Computed values

Task: estimate the PBEsol+U result for MnKF4 (#14).
Answer: maximum local spin moment 3.743 μB
As measured, it has an ordered moment of 3.06 μB (for Mn, low temperature, neutron diffraction).

Task: estimate the PET-MAD-S 1.6 (machine-learned potential) result for ZnRu4Ti3 (#166).
Answer: elastic tensor component C44 99.45 GPa, Hill-averaged Poisson ratio 0.302, longitudinal wave velocity of the polycrystalline aggregate 5.655 km s⁻¹, polycrystalline transverse sound velocity 3.010 km s⁻¹ and θD from the mean sound velocity 413.9 K

Q: What does rev-vdW-DF2 give for the (010) face of SnIn2Au3 (#11) (7.7 Å film) (remark: doubtful)?
A: The density of states N(E) averaged over approximately EF ± 0.2 eV is 0.425 states/eV per atom.

Q: What does rVV10 give for an In dopant on a vanadium site (In_V) in VMoTe4 (#164) (1 in 6) (remark: doubtful: the moment doesn't fit the electron count, so bands are partly filled on this k-mesh)?
A: The net spin magnetic moment per cell is 5.572 μB and the maximum local spin moment is 1.189 μB.